When N on O's site in amorphous InGaZnO4 of low density (5.24 g/cm³) (at an O site originally bonded to Zn at 2.02 Å, Zn at 2.04 Å, In at 2.22 Å, In at 2.23 Å) is calculated with r²SCAN (remark: a learned potential made the glass; not checked against measurements, and a related check on crystals missed; a single hole may be bound too weakly; one site in one model), the (0/1−) thermodynamic transition level below the conduction band edge is 0.86 eV and the (0/1−) thermodynamic transition level above the valence band edge is 0.69 eV.